{"formula": "LaRuRhAs2", "sg": "I-4m2", "xc": "r²SCAN", "elastic constant C11 [GPa]": 226, "elastic constant C12 [GPa]": 97.2, "elastic constant C13 [GPa]": 79.6, "elastic constant C33 [GPa]": 114, "elastic constant C44 [GPa]": 21.6, "elastic constant C66 [GPa]": 99.7}
{"formula": "CaMg2Pd2As2", "sg": "R-3m", "xc": "r²SCAN", "mean Ca Bader volume [Å3]": 14.4, "mean Mg Bader volume [Å3]": 5.9, "mean Pd Bader volume [Å3]": 24.3, "mean As Bader volume [Å3]": 28.2}
{"formula": "Fe2Pd5Cu", "sg": "I4/mmm", "xc": "r²SCAN", "enthalpy of formation [eV atom⁻¹]": -0.1}
{"formula": "Y2HfNi9", "sg": "R-3m", "xc": "r²SCAN", "ρ × λ (worst axis) [×10⁻¹⁶ Ω m²]": 18.1, "current spin polarization [%]": 6}
{"formula": "PdV2Te6", "sg": "C2/m", "xc": "r²SCAN+rVV10", "magnitude of the V spin magnetic moment with spin-orbit coupling [Bohr magnetons]": 0.74}
{"formula": "(NH4)2MgF4", "sg": "P21/c", "xc": "r²SCAN+rVV10", "CB effective mass mn* within the layers [m_e]": 0.54, "electron density-of-states effective mass [m_e]": 0.55, "conduction-band effective DOS at 300 K [cm⁻³]": 1e+19, "gap to the next-higher conduction band [eV]": 2.72, "effective hole mass [m_e]": 3.8, "in-plane hole mass [m_e]": 2.5}
{"formula": "Y2AlSn2", "sg": "Immm", "xc": "r²SCAN", "remark": "metallic, and in good metals electrons carry most of the heat", "ratio of bulk to shear moduli (K/G)": 1.90, "longitudinal speed of sound [km/s]": 4.55, "vt [km/s]": 2.53, "mean acoustic wave velocity [km/s]": 2.82, "θ_Debye [K]": 286, "κ_min [W/mK]": 0.62}
{"formula": "Li2TiIr2ZnGa2", "sg": "P-4m2", "xc": "r²SCAN", "plasma energy [eV]": 4.18, "root mean square (RMS) electron velocity on the Fermi surface [×10⁵ m/s]": 4.24, "figure of merit ρ0λ [×10⁻¹⁶ Ω m²]": 12.7, "smallest intraband plasma frequency [eV]": 3.39, "maximum Drude plasma frequency [eV]": 4.52, "ρλ along the most favorable axis [×10⁻¹⁶ Ω m²]": 10.7}
{"formula": "SrMn(BO3)2", "sg": "R-3", "xc": "r²SCAN+U", "ab-plane hole mass [m_e]": 3.7}
{"formula": "Si(SeO3)2", "sg": "P21/c", "xc": "r²SCAN shifted to the HSE06 gap", "long-wavelength index of refraction": 1.82, "electronic part of the relative permittivity (εel)": 3.30, "index of refraction n for 589 nm light": 1.84, "long-wavelength Δn": 0.087, "birefringence (λ = 589 nm)": 0.093, "Abbe's number": 43}
{"formula": "Bi2MgSe4", "sg": "R-3m", "xc": "GW (G₀W₀@r²SCAN)", "computed electronic band gap [eV]": 1.4}
{"formula": "C13H13BrO3S", "sg": "P-1", "xc": "r²SCAN+rVV10", "conduction-band effective mass [m_e]": 6.10}
{"formula": "VW2Al", "sg": "Ama2", "xc": "r²SCAN", "average Bader charge of V [e]": 0.75, "average Bader charge of W [e]": -1.05, "average Bader charge of Al [e]": 1.36}
{"formula": "CePdIn2", "sg": "Cmcm", "xc": "r²SCAN", "computed electronic band gap [eV]": 0.0}
{"formula": "YScAsSe", "sg": "R3m", "xc": "r²SCAN", "elastic constant C11 [GPa]": 142, "elastic constant C12 [GPa]": 46.4, "elastic constant C13 [GPa]": 49.3, "elastic constant C33 [GPa]": 170, "elastic constant C44 [GPa]": 56.7, "elastic constant C14 [GPa]": -5.7}
{"formula": "BaBiO2(NO3)", "sg": "Cm", "xc": "r²SCAN shifted to the HSE06 gap", "long-wavelength index of refraction": 1.87, "electronic part of the relative permittivity (εel)": 3.49, "index of refraction n for 589 nm light": 1.92, "long-wavelength Δn": 0.028, "birefringence (λ = 589 nm)": 0.036, "Abbe's number": 24}
{"formula": "Sc4SbSe2S", "sg": "P2/m", "xc": "r²SCAN", "interband part of Im ε(ω) at a photon energy of 0.5 eV": 33, "interband part of Im ε(ω) at a photon energy of 0.75 eV": 9.7, "interband part of Im ε(ω) at a photon energy of 1 eV": 22, "interband part of Im ε(ω) at a photon energy of 1.25 eV": 13, "interband part of Im ε(ω) at a photon energy of 1.5 eV": 8.6, "interband part of Im ε(ω) at a photon energy of 2 eV": 6.4}
{"formula": "Ca2Ru2Ga", "sg": "Immm", "xc": "r²SCAN", "atomic volume [Å³ per atom]": 21}
{"formula": "Mg3CuAg2", "sg": "P4/mmm", "xc": "r²SCAN", "interband part of Im ε(ω) at a photon energy of 0.5 eV": 27, "interband part of Im ε(ω) at a photon energy of 0.75 eV": 24, "interband part of Im ε(ω) at a photon energy of 1 eV": 10, "interband part of Im ε(ω) at a photon energy of 1.25 eV": 9.2, "interband part of Im ε(ω) at a photon energy of 1.5 eV": 12, "interband part of Im ε(ω) at a photon energy of 2 eV": 22}
{"formula": "HfNb3C4", "sg": "Pm-3m", "xc": "r²SCAN", "density of states at the Fermi level with spin-orbit coupling [per eV per atom]": 0.31, "atomization energy per atom with SOC [eV atom⁻¹]": 7.69}
{"formula": "Ag2PbFeF8", "sg": "P2/m", "xc": "HSE", "computed electronic band gap [eV]": 0.8}
{"formula": "TaMo3BeB3", "sg": "Amm2", "xc": "r²SCAN", "shortest B–B bond length [Å]": 1.88, "dNN(Be–B) [Å]": 1.93, "dNN(Mo–B) [Å]": 2.34, "dNN(Ta–B) [Å]": 2.35}
{"formula": "Bi2O3 (bismuth oxide)", "sg": "Pbcn", "xc": "r²SCAN", "enthalpy of formation [eV atom⁻¹]": -1.3, "experiment": "Bi2O3 (P21/c): formation enthalpy = -138 kcal/mol, or -1.2 eV/atom (298 K)"}
{"formula": "ZrTiRh", "sg": "P4/nmm", "xc": "r²SCAN", "unscreened Drude plasma frequency ħω_p [eV]": 3.60, "lowest bare plasma energy over all polarisations [eV]": 2.57, "lowest plasmon frequency [eV]": 9.84, "quasi-static Q_LSPR (−ε1/ε2) at 633 nm": 0.08, "fraction of incident sunlight absorbed by an opaque specimen [%]": 39, "visible light transmittance of a 10 nm film [%]": 18}